At the optB88-vdW//r2SCAN+rVV10 level, the reaction EtI → C2H5* + I* (EtI = iodoethane) on clean Mo(110) surface (supercell area of 1.12 nm²) (remark: not checked against measurements) shows a reaction energy (from the separated reactants to the adsorbed products) of -3.26 eV.
At the scalar-relativistic PBE0 level, a pair of neutral K and Tc atoms in vacuum (energies in the center-of-mass system, collision at zero impact parameter, lowest state found) (remark: not checked against measurements) shows a distance of closest approach (at 1 eV) of 2.151 Å, a distance of closest approach (at 3 eV) of 1.868 Å, a distance of closest approach (at 10 eV) of 1.582 Å, a distance of closest approach (at 30 eV) of 1.327 Å, a distance of closest approach (at 100 eV) of 1.038 Å and a distance of closest approach (at 300 eV) of 0.805 Å.